Compound & System & Functional & Remark & IAO partial charge on Al in the ground state [e] \\
\hline
Al2O3 on Ge(001) & Al atom (bonded to 4 O at 1.87 to 2.08 Å; 1.7 Å from the defect's centre; 5.1 Å into the amorphous Al2O3 from the interface) at an O vacancy (charge 0; 3.5 Å into the amorphous Al2O3 from the interface) in a stack & DFT-HSE06 & one small model of the interface & 1.03 \\